DFT results

[r2SCAN shifted to the HSE06 gap] Sr3YbIrO6 in R-3c: long-wavelength index of refraction = 2.08, electronic contribution to the dielectric constant = 4.32, RI at 589 nm = 2.18, long-wavelength refractive-index anisotropy = 0.362, Δn at 589 nm = 0.529, Abbe number = 9.6
[r2SCAN shifted to the HSE06 gap] TlZnGaO4 in R3m: long-wavelength index of refraction = 2.10, electronic contribution to the dielectric constant = 4.43, RI at 589 nm = 2.26, long-wavelength refractive-index anisotropy = 0.011, Δn at 589 nm = 0.040, absorption threshold for vertical transitions at α = 1 μm⁻¹ = 2.00 eV
[r2SCAN shifted to the HSE06 gap] K2Cu2HfS4 in C2/m: long-wavelength index of refraction = 2.51, electronic contribution to the dielectric constant = 6.32, RI at 589 nm = 2.77, long-wavelength refractive-index anisotropy = 0.377, Δn at 589 nm = 0.592, absorption threshold for vertical transitions at α = 1 μm⁻¹ = 1.86 eV
[r2SCAN shifted to the HSE06 gap] NaTmP2O7 in C2: long-wavelength index of refraction = 1.61, electronic contribution to the dielectric constant = 2.59, RI at 589 nm = 1.62, long-wavelength refractive-index anisotropy = 0.016, Δn at 589 nm = 0.016, Abbe number = 76
[r2SCAN+rVV10 shifted to the HSE06 gap] C13H15ClN4O3 in P1: long-wavelength index of refraction = 1.67, electronic contribution to the dielectric constant = 2.78, RI at 589 nm = 1.70, long-wavelength refractive-index anisotropy = 0.223, Δn at 589 nm = 0.245, Abbe number = 33
[r2SCAN+rVV10 shifted to the HSE06 gap] Tl2SmTbS4 in P2/m: long-wavelength index of refraction = 2.59, electronic contribution to the dielectric constant = 6.68, RI at 589 nm = 2.77, long-wavelength refractive-index anisotropy = 0.059, Δn at 589 nm = 0.074, absorption threshold for vertical transitions at α = 1 μm⁻¹ = 3.12 eV
[r2SCAN+U shifted to the HSE06 gap] CsFe3(SeO3)2F6 in P-3m1: long-wavelength index of refraction = 1.74, electronic contribution to the dielectric constant = 3.04, RI at 589 nm = 1.79, long-wavelength refractive-index anisotropy = 0.140, Δn at 589 nm = 0.162, Abbe number = 22
[r2SCAN+rVV10 shifted to the HSE06 gap] NpTe2Br2 in C2/m: long-wavelength index of refraction = 3.16, electronic contribution to the dielectric constant = 9.95, RI at 589 nm = 2.60, long-wavelength refractive-index anisotropy = 0.884, Δn at 589 nm = 2.241, absorption threshold for vertical transitions at α = 1 μm⁻¹ = 0.94 eV
[r2SCAN shifted to the HSE06 gap] La2NH3 in C2/m: long-wavelength index of refraction = 2.34, electronic contribution to the dielectric constant = 5.49, RI at 589 nm = 2.54, long-wavelength refractive-index anisotropy = 0.036, Δn at 589 nm = 0.043, absorption threshold for vertical transitions at α = 1 μm⁻¹ = 2.68 eV
[r2SCAN+rVV10 shifted to the HSE06 gap] Rb2Mn3S4 in Ibam: long-wavelength index of refraction = 2.11, electronic contribution to the dielectric constant = 4.44, RI at 589 nm = 2.19, long-wavelength refractive-index anisotropy = 0.097, Δn at 589 nm = 0.120, Abbe number = 17
[r2SCAN+rVV10 shifted to the HSE06 gap] CsNaSr2Cl6 in R3: long-wavelength index of refraction = 1.60, electronic contribution to the dielectric constant = 2.57, RI at 589 nm = 1.62, long-wavelength refractive-index anisotropy = 0.006, Δn at 589 nm = 0.007, Abbe number = 47
[r2SCAN+U shifted to the HSE06 gap] Li2CePuF8 in I-4: long-wavelength index of refraction = 1.52, electronic contribution to the dielectric constant = 2.30, RI at 589 nm = 1.53, long-wavelength refractive-index anisotropy = 0.028, Δn at 589 nm = 0.030, Abbe number = 78
[r2SCAN+rVV10 shifted to the HSE06 gap] Li2BeSiTe4 in I-4: long-wavelength index of refraction = 2.55, electronic contribution to the dielectric constant = 6.52, RI at 589 nm = 2.78, long-wavelength refractive-index anisotropy = 0.017, Δn at 589 nm = 0.038, absorption threshold for vertical transitions at α = 1 μm⁻¹ = 2.86 eV
[r2SCAN+rVV10 shifted to the HSE06 gap] C9H6Cl4N4O2 in P-1: long-wavelength index of refraction = 1.91, electronic contribution to the dielectric constant = 3.65, RI at 589 nm = 1.67, long-wavelength refractive-index anisotropy = 0.548, Δn at 589 nm = 0.607, absorption threshold for vertical transitions at α = 1 μm⁻¹ = 1.90 eV
[r2SCAN shifted to the HSE06 gap] K4AgPu3O12 in Im-3m: long-wavelength index of refraction = 2.22, electronic contribution to the dielectric constant = 4.94, RI at 589 nm = 2.45, absorption threshold for vertical transitions at α = 1 μm⁻¹ = 2.32 eV, theoretical absorption edge offset above E_g = 0.16 eV, absorption threshold for vertical transitions at α = 10 μm⁻¹ = 2.45 eV
[r2SCAN+rVV10 shifted to the HSE06 gap] C8H12Br4Se in P-1: long-wavelength index of refraction = 2.01, electronic contribution to the dielectric constant = 4.05, RI at 589 nm = 2.13, long-wavelength refractive-index anisotropy = 0.550, Δn at 589 nm = 0.762, absorption threshold for vertical transitions at α = 1 μm⁻¹ = 3.45 eV